Calculations on a Ga atom (neighbours O at 1.81, 1.85 and 1.87 Å; H at 1.62 Å; nearest metal Zn at 2.71 Å; 1.62 Å from the defect) at an O vacancy holding two H (charge +2; as one H on metal and a hydroxyl; the missing O was bonded to 2 In and 1 Ga; nearest metals Ga at 1.7 Å, In at 2.0 Å, In at 2.3 Å, In at 3.6 Å and Zn at 4.6 Å) in amorphous InGaZnO₄ with a low mass density of 4.75 g cm⁻³ with r²SCAN (remark: such values missed their lab check; a learned potential made the glass) yield a ⁷¹Ga quadrupolar coupling constant C_Q of 12.3 MHz and a quadrupolar asymmetry of 0.79.